First-principles data

vacancy-ordered double perovskite Cs2SnCl6 (Fm-3m) | DFT-PBE | mass per unit volume 3.206 g/cm^3 | average nearest-neighbor distance 2.772 Å | lattice parameter along the a axis 10.73 Å | ⟨d_NN⟩ for Cl 2.478 Å; vs experimental value: a = 10.37 Å (K2PtCl6 type (J1_1))
InGaAl2Se6 (P1) | DFT-PBEsol | mass per unit volume 4.627 g/cm^3 | average nearest-neighbor distance 2.397 Å | lattice parameter along the a axis 6.674 Å | cell parameter along the b axis 6.733 Å | length of lattice vector c 6.813 Å | Ga–neighbour distance averaged over the 4 closest atoms 2.437 Å
ordered NaAgSb2Se3.5S0.5 (Cm) | DFT-PBEsol | mass per unit volume 5.875 g/cm^3 | average nearest-neighbor distance 2.804 Å | lattice parameter along the a axis 14.01 Å | cell parameter along the b axis 8.112 Å | length of lattice vector c 8.139 Å | angle β between the conventional lattice vectors a and c 125.4 °
ordered NaMgSb0.25P0.75 (Cm) | DFT-r2SCAN | mass per unit volume 2.102 g/cm^3 | average nearest-neighbor distance 2.682 Å | lattice parameter along the a axis 20.39 Å | cell parameter along the b axis 4.407 Å | length of lattice vector c 7.634 Å | angle β between the conventional lattice vectors a and c 111.6 °
Sc3LiNa2N3Cl3 (Cm) | DFT-PBEsol | mass per unit volume 3.032 g/cm^3 | average nearest-neighbor distance 2.326 Å | lattice parameter along the a axis 5.801 Å | cell parameter along the b axis 10.05 Å | length of lattice vector c 6.607 Å | angle β between the conventional lattice vectors a and c 107.0 °
ordered Zr0.5Ti0.5SiO4 (Pm) | DFT-PBEsol | mass per unit volume 2.374 g/cm^3 | average nearest-neighbor distance 1.694 Å | lattice parameter along the a axis 5.070 Å | cell parameter along the b axis 5.771 Å | length of lattice vector c 7.729 Å | angle β between the conventional lattice vectors a and c 90.22 °
Al2GaSbAs2 (F222) | DFT-PBE | mass per unit volume 4.245 g/cm^3 | average nearest-neighbor distance 2.534 Å | Sb–neighbour distance averaged over the 4 closest atoms 2.648 Å
V2TiH4 (I41/a) | DFT-r2SCAN | mass per unit volume 4.881 g/cm^3 | average nearest-neighbor distance 1.812 Å | lattice parameter along the a axis 5.186 Å | length of lattice vector c 7.782 Å | Ti–neighbour distance averaged over the 8 closest atoms 1.933 Å
HfCe3O8 (Pm-3m) | DFT-PBE | mass per unit volume 7.806 g/cm^3 | average nearest-neighbor distance 2.274 Å | lattice parameter along the a axis 5.367 Å | Ce–neighbour distance averaged over the 8 closest atoms 2.350 Å | Hf–neighbour distance averaged over the 8 closest atoms 2.249 Å
AlIn5P3As3 (Cm) | DFT-PBE | mass per unit volume 4.761 g/cm^3 | average nearest-neighbor distance 2.531 Å | lattice parameter along the a axis 7.326 Å | cell parameter along the b axis 12.69 Å | length of lattice vector c 7.309 Å | angle β between the conventional lattice vectors a and c 109.4 °
RuMgO3 (R3c) | DFT-PBE | mass per unit volume 5.434 g/cm^3 | average nearest-neighbor distance 1.998 Å | lattice parameter along the a axis 5.151 Å | length of lattice vector c 13.84 Å | Mg–neighbour distance averaged over the 6 closest atoms 2.110 Å
PdPt3Sb8 (R-3) | DFT-PBE | mass per unit volume 9.836 g/cm^3 | average nearest-neighbor distance 2.711 Å | lattice parameter along the a axis 9.274 Å | length of lattice vector c 11.32 Å | Sb–neighbour distance averaged over the 4 closest atoms 2.750 Å
ordered Cs2Sn0.5Ge0.5I5.5Cl0.5 (Cm) | DFT-r2SCAN | mass per unit volume 4.476 g/cm^3 | average nearest-neighbor distance 3.050 Å | lattice parameter along the a axis 14.34 Å | cell parameter along the b axis 8.295 Å | length of lattice vector c 14.24 Å | angle β between the conventional lattice vectors a and c 109.3 °
tetrataenite (NiFe) | DFT-PBEsol | mass per unit volume 8.840 g/cm^3 | average nearest-neighbor distance 2.468 Å | Fe–neighbour distance averaged over the 12 closest atoms 2.478 Å | Ni–neighbour distance averaged over the 12 closest atoms 2.478 Å; vs experimental value: NiFe (tetrataenite, P4/mmm): density 8.28 g/cm³
AlScGa6In4N12 (Cm) | DFT-PBE | mass per unit volume 5.807 g/cm^3 | average nearest-neighbor distance 1.996 Å | lattice parameter along the a axis 11.58 Å | cell parameter along the b axis 6.705 Å | length of lattice vector c 10.06 Å | angle β between the conventional lattice vectors a and c 125.1 °
Si4GeC3 (P-43m) | DFT-r2SCAN | mass per unit volume 3.627 g/cm^3 | average nearest-neighbor distance 1.995 Å | lattice parameter along the a axis 4.660 Å | C–neighbour distance averaged over the 4 closest atoms 1.966 Å | Ge–neighbour distance averaged over the 4 closest atoms 2.195 Å
HfSnGeSiO8 (Imm2) | DFT-PBEsol | mass per unit volume 6.932 g/cm^3 | average nearest-neighbor distance 1.864 Å | lattice parameter along the a axis 6.454 Å | cell parameter along the b axis 6.465 Å | length of lattice vector c 6.038 Å | Sn–neighbour distance averaged over the 6 closest atoms 2.052 Å
AgAl3 (Pm-3m) | DFT-PBE | mass per unit volume 4.624 g/cm^3 | average nearest-neighbor distance 2.883 Å | lattice parameter along the a axis 4.078 Å | Al–neighbour distance averaged over the 12 closest atoms 2.883 Å | Ag–neighbour distance averaged over the 12 closest atoms 2.883 Å
ordered Sn0.5Ge0.5Sb2Te2.5S1.5 (Cm) | rev-vdW-DF2 | mass per unit volume 5.703 g/cm^3 | average nearest-neighbor distance 2.799 Å | lattice parameter along the a axis 27.75 Å | cell parameter along the b axis 4.175 Å | length of lattice vector c 7.112 Å | angle β between the conventional lattice vectors a and c 93.31 °
ordered Sn0.5Ge0.5O2 (I41md) | DFT-PBEsol | mass per unit volume 6.518 g/cm^3 | average nearest-neighbor distance 1.914 Å | lattice parameter along the a axis 6.528 Å | length of lattice vector c 6.106 Å | Sn–neighbour distance averaged over the 6 closest atoms 2.047 Å
Si2SnGe (P21/m) | DFT-PBEsol | mass per unit volume 4.288 g/cm^3 | average nearest-neighbor distance 2.432 Å | lattice parameter along the a axis 7.073 Å | cell parameter along the b axis 4.076 Å | length of lattice vector c 13.50 Å | angle β between the conventional lattice vectors a and c 99.92 °
GaInAl10N12 (C2/m) | DFT-PBEsol | mass per unit volume 4.911 g/cm^3 | average nearest-neighbor distance 1.998 Å | lattice parameter along the a axis 9.668 Å | cell parameter along the b axis 8.754 Å | length of lattice vector c 5.050 Å | angle β between the conventional lattice vectors a and c 100.0 °
La8O4Se7S (P1) | DFT-PBEsol | mass per unit volume 6.206 g/cm^3 | average nearest-neighbor distance 2.624 Å | lattice parameter along the a axis 7.349 Å | cell parameter along the b axis 7.384 Å | length of lattice vector c 8.808 Å | Se–neighbour distance averaged over the 4 closest atoms 3.026 Å
VCu3Se3S (R3m) | DFT-PBEsol | mass per unit volume 5.190 g/cm^3 | average nearest-neighbor distance 2.275 Å | lattice parameter along the a axis 7.654 Å | length of lattice vector c 9.658 Å | Se–neighbour distance averaged over the 4 closest atoms 2.375 Å | S–neighbour distance averaged over the 4 closest atoms 2.238 Å